Simulation summary

Within HISS, the (100) surface plane of PdCs2I2Cl4 (I4/mmm, No. 139) (8.0 Å film) is found to have an electron affinity of 4.2 eV. Within r²SCAN+rVV10+SOC, the (001) surface plane of barium titanate (P21/m, No. 11) (6.3 Å film) is found to have an electron affinity of 1.1 eV. As measured, BaTiO3 (phase not stated) has an electron affinity of 3.82 eV (conduction band minimum relative to vacuum). Within r2SCAN meta-GGA, the (010) surface plane of potassium cyanide (Cc, No. 9) (4.4 Å film) is found to have an electron affinity of 0.9 eV. Within DFT (PBEsol), the (11-20) surface of MgCdZn2Te4 (R3m) (6.6 Å film) is found to have an electron affinity of 3.7 eV. Within DFT (PBEsol), the (110) surface plane of RhSrKH6 (F-43m, No. 216) (5.4 Å film) is found to have an electron affinity of 1.5 eV. Within EV93, the (101) surface plane of GaAuSe2 (P42/m, No. 84) (17.6 Å film) is found to have an electron affinity of 3.4 eV. A two-dimensional structure of ZrP2O6F2 (P-3m1, No. 164) (1 layer) was studied in OFR2, where its electron affinity equals 3.4 eV. The (110) surface plane of Al2SbBi (I-42d, No. 122) (8.8 Å film) was studied in TASK, where its electron affinity equals 3.5 eV. The (010) surface plane of LaSeO3F (P-1, No. 2) (13.4 Å film) was studied in HSE06 hybrid DFT, where its electron affinity equals 0.9 eV. The (010) surface plane of WBaN3 (C2/m, No. 12) (7.7 Å film) was studied in HSE06 hybrid DFT, where its electron affinity equals 1.6 eV. The (010) surface plane of ordered Hg0.6Zn0.4Te (Imm2, No. 44) (11.2 Å film) was studied in HSE12s, where its electron affinity equals 3.9 eV. The (001) surface of Lu2ZrO5 (Cmcm) (5.4 Å film) was studied in HISS+SOC, where its electron affinity equals 1.2 eV.